First-principles data

compound, symmetry, case, functional, nuclear quadrupole coupling constant (NQCC) of gallium-69 [MHz], spin density integrated over the atom's Voronoi cell [electrons]
wurtzite gallium nitride, "P6₃mc, no. 186", "point defect Ir_Ga, charge 0, spin 1, about Cs symmetry, nucleus: Ga with 4 N at 1.93 to 1.96 Å, 3.2 Å from the atom with the most spin", r2SCAN on HSE06 geometries, 3.57, 0.003
β-gallium oxide, "C2/m, no. 12", "N_O-Ca_Ga pair, charge +3, spin 1/2, on the O site with 3 Ga at a mean 1.91 Å and the Ga site with 6 O at a mean 2.00 Å, about C1 symmetry, nucleus: Ga with 3 O at 1.78 to 1.79 Å and 1 N at 2.24 Å, 2.24 Å from the atom with the most spin", r2SCAN on HSE06 geometries, 79.2, 0.002